free-standing (111) slab of polar orthorhombic (Pca21) ZrO₂ with 10 cation layers, polar axis c, with 1 × (OH⁻ added on the positive face and H⁺ added on the negative face) per 46 Å² cell
functional: LDA on r2SCAN+rVV10 geometries
remark: not checked against measurements; sensitive to the arrangement of H
vacuum-level shift on going from the negatively to the positively polarised face: 0.55 eV

a free-standing (111) film of 2 cation layers cut from polar orthorhombic (Pca21) Hf0.5Zr0.5O2, polar axis c, Hf and Zr in alternate planes, with 4 H2O taken up on each face and 1 × (H⁺ taken off on the positive face and H⁺ added on the negative face) per 45 Å² cell
functional: r2SCAN on r2SCAN+rVV10 geometries
remark: not checked against measurements; some molecules are loosely bound and turn easily; sensitive to the arrangement of H
vacuum-level shift on going from the negatively to the positively polarised face: 1.02 eV

a free-standing (111) film of 3 cation layers cut from polar orthorhombic (Pca21) HfO2, polar axis c, with 4 H2O taken up on each face per 45 Å² cell
functional: r2SCAN+rVV10
remark: not checked against measurements; some molecules are loosely bound and turn easily; sensitive to the arrangement of H
vacuum-level shift on going from the negatively to the positively polarised face: -2.46 eV
ionization potential change ΔI compared with the bare slab (bulk valence band top to vacuum level, both faces averaged): -0.67 eV